r2SCAN on r2SCAN+rVV10 geometries predicts that a C atom (in C10H10Y; bonded to H, 2 C and Y; one of 10 alike) of the adsorbed product of the step O-H* + YCp3 → O-Y(C5H5)2* + CpH on α-cristobalite SiO2(101) with 4.9 single silanols per nm² (coverage 0.61 per nm²) (remark: the product may have lower forms) has a ground-state q_Bader(C) of -0.13 e, a Bader charge of C with the core hole (hole charge included) of -1.26 e, a Bader electrons gained by the adsorbate upon core-hole creation (overestimates the charge transfer) of 0.08 and a range of initial-state C 1s core-level shifts among like atoms (max − min) of 0.13 eV.

r2SCAN on r2SCAN+rVV10 geometries gives a C atom (bonded to H and 2 C; C-C 1.39 Å) of intact adsorbed pyridine on bare amorphous Al2O3 (coverage 0.90 per nm²) (remark: one small patch, and a learned potential made the glass; a bond of the surface opens) a ground-state q_Bader(C) of 0.01 e.

r2SCAN on r2SCAN+rVV10 geometries gives a C atom (bonded to N and 2 C) of intact adsorbed aniline on bare bixbyite In2O3(111) (coverage 0.56 per nm²) a ground-state q_Bader(C) of 0.29 e, a Bader charge of C with the core hole (hole charge included) of -0.84 e and a Bader electrons gained by the adsorbate upon core-hole creation (overestimates the charge transfer) of 0.20.

DFT-r2SCAN predicts that an extra C atom in amorphous Ti35Al15N50 (in one cell, at the highest saddle of the easiest endless path, with nearby atoms N 1.81, Ti 2.00, Ti 2.02, Ti 2.06, Ti 2.19, Ti 2.24 Å away) (remark: a learned potential made the glass) has a C Bader charge of -1.24 e, an est. partial vol. of C of 5.1 Å^3, a change in the cell's magnetic moment on adding C of -1.34 μB and a maximum atomic displacement in the host (occurring for N) of 1.40 Å.

r2SCAN on r2SCAN+rVV10 geometries predicts that a C atom (in C2H7O3Sn; bonded to 3 H and O; one of 2 alike) of the adsorbed product of the step O-Sn(OMe)3* + H2O → O-Sn(OH)(OMe)2* + MeOH (earlier: Sn(OMe)4 monomer binds at O-H and loses OMe as MeOH) on hydroxylated wurtzite ZnO(0001) with a bridging OH density of 5.6 × 10¹⁴ cm⁻² (areal coverage of 0.92 per square nanometer) (remark: the slab has an unscreened polarization field; the product may have lower forms) has a ground-state q_Bader(C) of 0.58 e, a Bader charge of C with the core hole (hole charge included) of -0.55 e, a Bader electrons gained by the adsorbate upon core-hole creation (overestimates the charge transfer) of 0.16 and a range of initial-state C 1s core-level shifts among like atoms (max − min) of 0.22 eV.

DFT-r2SCAN predicts that the oxygen–aluminum complex (Oᵢ–Al_Si) in 4H-silicon carbide in #186 (polytype 4H, defect charge +1, positions: Si (4-fold C coordination, 1.88-1.89 Å) and C (4-fold Si coordination, 1.88-1.90 Å)) has a Bader charge of one C atom 1.8 Å from the defect center of -0.58 e, a C Bader charge averaged over 2 atoms located 2.2 Å from the center of the defect of -2.77 e, a Bader charge of one Si atom 2.5 Å from the defect center of 2.82 e, a Bader charge of one C atom 2.6 Å from the defect center of -2.70 e, a Bader charge of one C atom 2.7 Å from the defect center of -2.72 e and a Bader charge of one Si atom 2.9 Å from the defect center of 2.74 e.

r2SCAN on r2SCAN+rVV10 geometries predicts that a C atom (in C9H21O3Ti; bonded to H, O and 2 C; one of 3 alike) of the adsorbed product of the step O-H* + Ti(OiPr)4 → O-Ti(OiPr)3* + iPrOH on OH/H-terminated Ge(100)-(2×1) (one of each per dimer, all OH on the same side of the dimer row) (areal coverage of 0.78 per square nanometer) (remark: the product may have lower forms) has a ground-state q_Bader(C) of 0.53 e, a Bader charge of C with the core hole (hole charge included) of -0.55 e and a Bader electrons gained by the adsorbate upon core-hole creation (overestimates the charge transfer) of 0.14.

r2SCAN on r2SCAN+rVV10 geometries gives a C atom (in C6H16N2Zr; bonded to 3 H and C; one of 2 alike) of the adsorbed product of the step O-H* + O-Zr(NEtMe)3* → (O)2Zr(NEtMe)2* + HNEtMe (earlier: Zr(NEtMe)4 binds at O-H and loses NEtMe as HNEtMe) on hydroxylated hexagonal La₂O₃(0001) surface at a coverage of 10.0 OH nm⁻² (areal coverage of 0.83 per square nanometer) (remark: one of several forms of this termination; the surface is metastable, as it has a lower form; the product may have lower forms) a ground-state q_Bader(C) of 0.03 e and a range of initial-state C 1s core-level shifts among like atoms (max − min) of 0.30 eV.